[r2SCAN+U] FeNbF6 [P-1, No. 2]: other spins edge below the valence band top = 3.37 eV, other spins edge above the conduction band bottom = 0.56 eV
[r2SCAN+U] Sr2GaMoO6 [P2_1/c, No. 14]: other spins edge below the valence band top = 1.58 eV, other spins edge above the conduction band bottom = 0.60 eV
[r2SCAN+rVV10] ReCl2F6 [Pc, No. 7]: other spins edge below the valence band top = 0.28 eV, other spins edge above the conduction band bottom = 0.37 eV
[r2SCAN] Eu2GeS4 [P2_1, No. 4]: other spins edge below the valence band top = 2.44 eV, other spins edge above the conduction band bottom = 0.26 eV
[r2SCAN+U] ZnPaMo2O8 [I-4, No. 82]: other spins edge below the valence band top = 1.70 eV, other spins edge above the conduction band bottom = 0.63 eV
[r2SCAN+U] Ce2Th3O9 [I-4m2, No. 119]: other spins edge below the valence band top = 2.74 eV, other spins edge above the conduction band bottom = 0.16 eV
[r2SCAN+U+rVV10] RbNa2MnBr6 [P1, No. 1]: other spins edge below the valence band top = 0.06 eV, other spins edge above the conduction band bottom = 3.02 eV
[r2SCAN+U] Rb3Tl3PuBr8 [R-3m, No. 166]: other spins edge below the valence band top = 3.69 eV, other spins edge above the conduction band bottom = 0.01 eV
[r2SCAN] Na4LaCe3S8 [R-3m]: other spins edge below the valence band top = 0.03 eV, other spins edge above the conduction band bottom = 0.05 eV
[r2SCAN] Ba2Eu2ZnPtO8 [Pnma]: other spins edge below the valence band top = 0.14 eV, other spins edge above the conduction band bottom = 2.18 eV
[r2SCAN+U] Rb4CuPu3O12 [P1, No. 1]: other spins edge below the valence band top = 0.03 eV, other spins edge above the conduction band bottom = 0.34 eV
[r2SCAN] YAu2(SO4)4 [C2/m, No. 12]: other spins edge below the valence band top = 1.52 eV, other spins edge above the conduction band bottom = 0.00 eV
[r2SCAN+U] ordered PuBr1.5Cl0.5 [C2/m, No. 12]: other spins edge below the valence band top = 4.27 eV, other spins edge above the conduction band bottom = 0.51 eV
[r2SCAN+U] KNiInF6 [P-31c, No. 163]: other spins edge below the valence band top = 0.15 eV, other spins edge above the conduction band bottom = 0.06 eV
[r2SCAN+U] MgUF5 [C2/c, No. 15]: other spins edge below the valence band top = 5.69 eV, other spins edge above the conduction band bottom = 0.14 eV
[r2SCAN+rVV10] RbAgPu2S4 [Cmcm]: other spins edge below the valence band top = 1.37 eV, other spins edge above the conduction band bottom = 0.95 eV
[r2SCAN+U] Dy2CuGe4O12 [P-1, No. 2]: other spins edge below the valence band top = 0.17 eV, other spins edge above the conduction band bottom = 1.11 eV
[r2SCAN+rVV10] C40H24CuN6O6 [P-1, No. 2]: other spins edge below the valence band top = 0.08 eV, other spins edge above the conduction band bottom = 0.69 eV
[r2SCAN+U] Tl2Ni(SO4)2·6H2O [P2_1/c, No. 14]: other spins edge below the valence band top = 0.04 eV, other spins edge above the conduction band bottom = 0.29 eV
[r2SCAN+U+rVV10] CuRhF5 [C2/c, No. 15]: other spins edge below the valence band top = 0.02 eV, other spins edge above the conduction band bottom = 0.81 eV
[r2SCAN+U] NASICON-type MnTi4(PO4)6: other spins edge below the valence band top = 0.11 eV, other spins edge above the conduction band bottom = 0.02 eV
[r2SCAN+U] Ra2MoF8 [C2/m]: other spins edge below the valence band top = 1.71 eV, other spins edge above the conduction band bottom = 1.13 eV
[r2SCAN+rVV10] K3TlPu2S6 [C2/m, No. 12]: other spins edge below the valence band top = 0.11 eV, other spins edge above the conduction band bottom = 1.34 eV
[r2SCAN+U] LiSrTiF6 [Cc, No. 9]: other spins edge below the valence band top = 4.63 eV, other spins edge above the conduction band bottom = 0.65 eV
[r2SCAN+U] LiCrP2O7 [P21]: other spins edge below the valence band top = 0.83 eV, other spins edge above the conduction band bottom = 1.13 eV
[r2SCAN+rVV10] K2EuI4 [Pbam, No. 55]: other spins edge below the valence band top = 2.71 eV, other spins edge above the conduction band bottom = 0.34 eV
[r2SCAN] Na3Ca2NpS6 [C2/m, No. 12]: other spins edge below the valence band top = 0.58 eV, other spins edge above the conduction band bottom = 0.89 eV
[r2SCAN+U] Ba4Fe3O10 [Cmce, No. 64]: other spins edge below the valence band top = 0.71 eV, other spins edge above the conduction band bottom = 0.62 eV
[r2SCAN+U] Fe3V2Sb(PO4)6 [R3, No. 146]: other spins edge below the valence band top = 0.27 eV, other spins edge above the conduction band bottom = 0.09 eV
[r2SCAN+rVV10] Li2PaBr6 [P-31m]: other spins edge below the valence band top = 2.37 eV, other spins edge above the conduction band bottom = 0.39 eV
[r2SCAN+U] Rb2MoF6 [P-3m1, No. 164]: other spins edge below the valence band top = 2.99 eV, other spins edge above the conduction band bottom = 1.04 eV
[r2SCAN+U] Ti6VO12 [P-1, No. 2]: other spins edge below the valence band top = 2.84 eV, other spins edge above the conduction band bottom = 0.30 eV